According to RPBE//rev-vdW-DF2, the reaction Hf(HN(CH3)2)(N(CH3)2)2N* → Hf(N(CH3)2)2N* + HN(CH3)2* on Hf/N-terminated HfN(100) (remark: this method puts whole depositions too far uphill) has a ΔE of reaction with adsorbates at infinite separation of 0.28 eV. At the r2SCAN-D4/SMD//B3LYP-D4 level, the aqueous cleavage of the Si-O bond of Si(CH2NH2)(OH)2-OSiH3 (a cluster model of a low-k film or a silane's monolayer) by water (3 further explicit waters, in pure water, associative path) (remark: this method missed its lab check) shows a free energy of the pre-reaction complex with respect to the isolated reactants at 25 °C of -14.3 kJ/mol, a free energy of TS1 (Si–O formation with H transfer) relative to the isolated reactants at 25 °C of 38.2 kJ/mol, a relative Gibbs energy of the intermediate adduct (25 °C, separated reactants taken as zero) of 4.5 kJ/mol, a G_rel(TS2) at 25 °C (Si–O bond rupture, isolated reactants = 0) of 28.7 kJ/mol and a ΔG of the product complex vs. separated reactants (25 °C) of -15.7 kJ/mol. At the RPBE on rescaled r2SCAN geometries level, the substitutional-interstitial Mn-H pair (Mn on the Co site) in cubic Co [Fm-3m] (separated by 3.95 Å, 1 host atom adjacent to both, 6 Co around H, 108-site supercell) (remark: not checked against measurements) shows a binding energy Eb (positive values indicate an attractive interaction) of -0.003 eV. At the r2SCAN with half a core hole level, an O atom (neighbours Zn at 1.96 Å (which has 4 O), Zn at 2.00 Å (4 O), Zn at 2.04 Å (4 O), In at 2.30 Å (6 O)) in amorphous In-Zn oxide (In:Zn = 1:2) (defect-free, quenched sample 2, 1 eV broadening, energy scale calibrated to ZnO's measured peak) (remark: not checked against measurements; a learned potential made the glass) shows a X-ray absorption cross-section σ at O K-edge peak 1 of 3 of 1.07 Mb, an O K-edge XAS peak cross-section (peak 2 of 3) of 1.34 Mb and a peak absorption cross section σ_peak at the oxygen K edge (3rd peak out of 3) of 0.46 Mb. According to one-shot HSE06 on r2SCAN+rVV10 orbitals and geometries, an unsupported 8-cation-layer (011) slab cleaved from ferroelectric o-HfO₂ (Pca21) (polar axis ∥ c, double-sided H₂O adsorption at 2 per 37 Å² per face) (remark: not checked against measurements; the bare film is only metastable; sensitive to the arrangement of H) has an IE shift vs. bare film (from bulk Ev, avg. of both faces) of -0.45 eV. At the r2SCAN on HSE06 geometries level, the Li–Zr complex (LiGa–ZrGa) in beta-Ga₂O₃ [C2/m] (charge 0, spin 1/2, on the Ga site with 4 O at a mean 1.84 Å and the Ga site with 6 O at a mean 2.00 Å, about C1 symmetry, nucleus: Ga with 4 O at 1.83 to 1.86 Å, 3.29 Å from the atom with the most spin) shows a ⁶⁹Ga quadrupole coupling constant of 16.6 MHz and an atomic spin population (Voronoi partitioning) of -0.002 electrons. According to r2SCAN+rVV10, a gain peak (mostly the bend of OH bonded to two Al; the lower in wavenumber of 2 such) in the infrared difference spectrum (after less before, reacting groups only, field normal to the surface, 20 cm-1 line width) of the step O-H* + HfCl4 → O-HfCl3* + HCl on amorphous Al₂O₃ with 7.2 OH/nm² (1.1 nm² surface cell) (remark: such values missed their lab check in r2SCAN+rVV10; one small patch, and a learned potential made the glass; other bonds also changed, which the equation doesn't show; the product may have lower forms) has a harmonic vibrational wavenumber ν̃ of 1115 1/cm. According to optB86b-vdW on r2SCAN geometries, Co impurity in cubic intermetallic ScAl [Pm-3m] (element-rich limits at μi = μi(pure element) or where a vacancy formation energy reaches zero, other compounds neglected) (remark: the same calculation in r2SCAN missed its lab check; may not be converged with the cell's size; this route is in doubt) has an equilibrium activation energy Q for diffusion via Sc vacancies in the Sc-rich limit, measured from its lowest-energy site of 3.91 eV and a Q (V_Sc mechanism, equilibrium, Al-rich, from the most stable site) of 1.45 eV. According to r2SCAN+rVV10, the etch step (*O)3SiF + HCl(g) → (*O)2SiClF + *OH (HCl breaking the Si-O back bond) on a-SiO₂ (4.1 F/nm²) (reacting Si: initial d(Si-F) = 1.56 Å, d(Si-O) = 1.61, 1.62, 1.64 Å, 1.64 Å bond broken, 1.45 nm² supercell) (remark: one patch of a glass that a learned potential made; one site of one small amorphous model; the surface is metastable, as it has a lower form; so low a frequency is only rough) has a lower bound on the magnitude of the TS imaginary frequency of 183 1/cm. According to r²SCAN, an O atom (bonded to 3 Ga; to 2 Ga and 1 Zn without the defect; 3.85 Å from the defect) at an O vacancy holding one H (charge -1; as H on metal; the missing O was bonded to 2 Ga and 1 Zn; nearest metals Ga at 1.4 Å, Zn at 1.8 Å, Ga at 2.2 Å, Ga at 3.1 Å and Ga at 3.2 Å) in amorphous Ga-Zn mixed oxide with a molar Ga-to-Zn ratio of 2:1 (remark: not checked against measurements; a learned potential made the glass; metals trap two of the electrons; without the cell's charged background, about 0.2 eV higher per unit of positive charge; with the core hole its sign may differ) has an initial-state O 1s core-level binding energy shift relative to the O average in the defect-free film of 0.51 eV and a defect-induced initial-state shift in the O 1s binding energy of the same atom of -0.37 eV. According to r2SCAN+rVV10, a single Au adatom on a MoTe₂ monolayer (remark: this method missed its lab check on barriers) has an adatom migration barrier for hopping in the most favorable direction of 0.152 eV. According to RPBE, C GB diffusion in fcc Ir (along the Σ7 (321)[-111] symmetric tilt GB) (remark: the same calculation in r2SCAN missed its lab check) has a C interstitial migration barrier along [-111] of 0.65 eV and a C interstitial migration barrier along [1-45] of 1.05 eV. At the ωB97M-V/SMD//B3LYP-D4 level, H₃O⁺-assisted hydrolysis of the Ti–N bond of Ti(OH)₃-NHTi(OH)₃ (a model cluster for the oxidized titanium nitride surface) in water (hydrolysis in 1 M etchant with 3 extra explicit solvent waters) (remark: this method missed its lab check; no saddle was found, so a constrained structure stands in for it; includes the metal's uptake of water; the metal may hold too few waters; forms with a further bridge, which can be much lower, were left out) shows a transition-state electronic energy for Ti–N bond cleavage relative to separated reactants of -91.4 kJ/mol. According to r2SCAN+rVV10, a parallel bilayer of GaSe-type AlSe on SnS2 with its upper layer shifted 5/6 of the cell's long diagonal from AbC CaaC stacking (letters read from the bottom, capitals for anions, all layers strained to one lattice, AbC AbbA stacking at 1/3) (remark: not checked against measurements) has an energy relative to AbC AbbA stacking of 41.94 meV per unit cell, a d_int (distance between the layers' facing atomic planes) of 3.590 angstrom and an electrostatic potential difference (vacuum above minus vacuum below) of 37.5 mV. At the r²SCAN level, P in place of Si at the coincidence heterointerface of tetragonal MoSi₂(110) and pure Ti(0001) (areal solute density 1/0.71 nm⁻², commensurate 4:9 surface cells, θ = 0.1°, ε(Ti) = 2.8%, 2.5%) (remark: not checked against measurements; an idealized interface, with no sites tried inside the Ti; a lower structure may exist; a lower, rearranged form isn't counted; the conductor would break within itself first) shows a free-surface segregation energy of a solute on the Ti fracture surface relative to substitution in bulk MoSi₂, negative if bound of -1.32 eV. According to optB88-vdW//rev-vdW-DF2, the reaction NH* → H* + N* on Al/Ni-terminated NiAl(110) precovered with 7.5 Al(CH3) per nm² (0.94 nm² cell) (remark: the same calculation in rev-vdW-DF2 missed its lab check on clean surfaces' barriers; the barrier may be too high, as the path starts above the reactants' lowest state; the surface itself rearranges; the layer rearranges into a higher form than its reference, and a lower one may exist) has a reverse Ea relative to isolated adsorbed products of 2.00 eV and a ΔΔE_TS (covered − clean, each vs. gas phase) of 1.64 eV. According to detailed balance with unit sticking on RPBE//rev-vdW-DF2, Al(hfac)I2 adsorbed on Al/Cu-terminated η2-CuAl(001) (axes b < c < a) (hfac: hexafluoroacetylacetonate) (remark: the same calculation in rev-vdW-DF2 missed its lab check on binding energies) has a log10 k_des (s⁻¹) at 200 °C of 11.1, a log10 k_des (s⁻¹) at 300 °C of 12.5 and a log10 k_des (s⁻¹) at 400 °C of 13.5. At the PBEsol ΔSCF on r2SCAN+rVV10 geometries level, a C atom (in CH3; bonded to 3 H, and to 3 Ta of the surface) of the adsorbed product of the step GaMe3 → GaMe2* + Me* on pristine Ta(110) (coverage 0.81 × 10¹⁴ cm⁻²) (remark: not checked against measurements; the product may have lower forms) shows a work-function-corrected C 1s BE shift (adsorbate-free surface Φ added) relative to C coordinated to 3 H and one Ga in trimethylgallium (TMG) vapor of -0.48 eV. At the r²SCAN level, an O atom (bonded to 1 In and 2 Ga; 3.29 Å from the defect) at interstitial H (charge +1; as a hydroxyl; nearest metals Ga at 2.5 Å, Zn at 2.5 Å, Zn at 2.6 Å, In at 2.8 Å and Ga at 3.0 Å) in amorphous mixed oxide of indium, gallium and zinc in the atomic proportions 1:2:1 (remark: such values missed their lab check; a learned potential made the glass) shows a NQCC C_Q for ¹⁷O of 5.45 MHz and an electric field gradient asymmetry parameter of 0.43. According to r2SCAN+rVV10, perovskite BaTiO3 with 1 Zn for Ti and 2 Ta for Ti in 8 formula units (lowest arrangement found, stress-free, space group Cm) (remark: not checked against measurements) has an average bond length dav of Ba of 2.851 angstrom, a shortest nearest-neighbour bond length at Ba sites of 2.732 angstrom, an effective number of neighbours coordinating barium of 11.9, a maximum displacement d_max of Ba from its ideal site of 0.13 angstrom, an average bond length dav of Zn of 2.115 angstrom and a shortest nearest-neighbour bond length at Zn sites of 2.097 angstrom. According to r²SCAN, the Cl–Sc complex (ClO–ScZr) in monoclinic ZrO₂ [P2₁/c] (O site (3 × Zr, 2.05–2.16 Å), q = 0) has an average Bader charge of 2 O atoms 5.0 Å from the defect center of -1.35 e and a q_Bader(O) for one atom 5.4 Å from the defect center of -1.34 e. At the r²SCAN level, C on O's site near the interface of amorphous SiO2 on amorphous InGaZnO4 (model 2) (3.4 Å into the amorphous InGaZnO4 from interface 2) (remark: one site in one model; the glass itself may hold the carrier; includes a wider rearrangement of the stack; an unsure charge correction; its depth differs with its charge; the same calculation in HSE06 missed its lab check) shows an Et − Ev (+6/+4), a-InGaZnO₄ of 1.44 eV. According to r²SCAN, the bound F–vacancy pair, with the vacancy on the Ti site, in tetragonal Ti₂CN [I4₁/amd] (5 Ti and 1 C around the F atom, C of the host moved out of lattice position) (remark: not checked against measurements; the lowest interstitial has a host atom off its site, which may take a high barrier to reach; in the undisturbed crystal it would dissolve less, bind to vacancies much more strongly and perhaps move faster) has an interstitial F–vacancy binding energy without zero-point correction (positive = attractive) of 3.94 eV and an E_bind(F_i–vacancy) incl. ZPE (attraction positive) of 3.95 eV. At the r2SCAN+rVV10 level, an MFM capacitor of tetragonal (P4mm) BaTiO₃ (001) with its VN(001) top and bottom electrodes shorted (16 cation planes thick, ending in TiO2 below and BaO above, rock-salt VN strained to fit the film, abrupt single-domain model, polarized toward the top interface, planes counted from the interface that the polarization points away from) (remark: not checked against measurements) shows an average atoms-in-molecules (AIM) charge per cation in cation layer 7 of 2.29 e, an average atoms-in-molecules (AIM) charge per cation in cation layer 8 of 1.56 e, an average atoms-in-molecules (AIM) charge per cation in cation layer 9 of 2.29 e, an average atoms-in-molecules (AIM) charge per cation in cation layer 10 of 1.56 e, an average atoms-in-molecules (AIM) charge per cation in cation layer 11 of 2.29 e and an average atoms-in-molecules (AIM) charge per cation in cation layer 12 of 1.56 e. At the HSE06 level, polar orthorhombic (Pca21) Hf0.5Zr0.5O2 with Gd on 12.5% of the cation sites, Si on 6.25% of the cation sites and compensating vacancies on 3.12% of the O sites (stress-free, one quasi-random Hf13Zr13Gd4Si2O62 cell, single domain, axis 1 the long one and 3 along the polarization as counted from fluorite) (remark: not checked against measurements; the polar phase is strongly distorted; a more distorted form of the stress-free polar phase is lower) shows a d33 of -3.4 pm/V, a d31 of -6.8 pm/V, a d32 of -0.9 pm/V, a d15 of -0.9 pm/V, a d24 of 6.5 pm/V and a d33,f of a substrate-clamped film along the c axis of -5.07 pm/V. At the PBEsol ΔSCF on HSE06 geometries level, a Si atom (bonded to 1 H at 1.48 Å, 2 Si at 2.35 Å and 1 Ge at 2.39 Å; bonded to the added H; 1.6 Å into the Si0.75Ge0.25 from the Si0.75Ge0.25/SiO2 interface at the channel's upper face) at a Si vacancy with added 2 H (charge -1; spin moment 1 μB; 2.5 Å into the Si0.75Ge0.25 from the Si0.75Ge0.25/SiO2 interface at the channel's upper face) in a stack of HfO₂/SiO₂ on (001) Si₀.₇₅Ge₀.₂₅ coherently strained to silicon (remark: atoms' shifts narrowly missed their lab check; one small model of the interface; the alloy is an ordered stand-in; the frozen core made Si's shifts 12% too large in test molecules) shows an initial-state (IS) core-level shift ΔEIS of Si 2p, with the mean binding energy inside the defect-free Si₀.₇₅Ge₀.₂₅ taken as zero of -0.70 eV and a final-state contribution to the Si 2p binding-energy shift relative to the mean line inside defect-free Si₀.₇₅Ge₀.₂₅ of 0.29 eV. At the HISS + transition-state theory with a kT/h prefactor level, a normal Si-O bond in the near-interface region of SiO₂ on Si-strained Si₀.₇₅Ge₀.₂₅(001) (0.6 Å into the Si0.75Ge0.25 from interface 1, total charge 0, reaction: Si-O + NH3 → Si-NH2 + H-O) (remark: one path at one site in one model; the bonds that change differ from those named; not checked against measurements) shows a log10 of the forward rate constant (s⁻¹) from the ZPE-corrected barrier at 125 °C of -8.3, a log10 of the forward rate constant (s⁻¹) from the ZPE-corrected barrier at 400 °C of 0.6, a log10 of the reverse-reaction rate per second with zero-point vibrational energy correction, 125 °C of 10.6 and a log10 of the reverse-reaction rate per second with zero-point vibrational energy correction, 400 °C of 11.8. According to r²SCAN, the Sc–Si complex (ScHf–SiHf) in hafnium zirconium oxide (HfZrO₄) [Pc] (polar orthorhombic phase, Hf and Zr in alternate (001) planes, charge -1, atom: O with 2 Zr at 2.05 to 2.15 Å, 1 Sc at 2.06 Å and 1 Si at 2.66 Å, 2.1 Å from the defect) has a ground-state q_Bader(O) of -1.29 e and a change in O Bader charge relative to the perfect crystal of 0.05 e. According to RPBE//rev-vdW-DF2, the dissociation of adsorbed H₂O into adsorbed OH and H on (CH₃)₃CN-precovered Mo(110) (2.9 (CH₃)₃CN per nm²) (supercell area of 1.75 nm²) (remark: not checked against measurements) has a ΔE of reaction with adsorbates at infinite separation of -1.33 eV. At the rev-vdW-DF2//r2SCAN+rVV10 level, the reaction Al(CH3CN)* + 3 F* → AlF3(CH3CN)(g) at the added Al atom (originally bonded to 5 F) on α-AlF₃(01-12) with an added AlF₃ monomer (1.92 nm² supercell) (remark: not checked against measurements; a state may be metastable) shows a desorption energy (E_des) of the etch product of 2.34 eV. At the G0W0@ωB97X-D3(BJ)//ωB97X-D3(BJ) level, gaseous Ru(cod)(CO) (name: carbonyl(1,5-cyclooctadiene)ruthenium) (remark: not checked against measurements) shows a vertical ionization energy from occupied level 25 (counted from the HOMO, degenerate levels as one) of 25.7 eV and a vertical ionization energy from occupied level 26 (counted from the HOMO, degenerate levels as one) of 33.6 eV. At the HSE06+D3(BJ) level, an O DB (two Hf backbonds) + H near the a-HfO₂/ML-WS₂ interface (1.2 Å from interface 2 on the amorphous HfO₂ side) (remark: one site in one model; a lower structure may be missing; not checked against measurements) shows a binding energy (positive if bound) relative to interstitial H 5.6 Å into the amorphous HfO2 (Fermi level at mid-gap of monolayer WS2) of 0.44 eV and a binding energy (positive if bound) relative to interstitial H 5.6 Å into the amorphous HfO2 (Fermi level at the CBM of monolayer WS2) of 0.44 eV.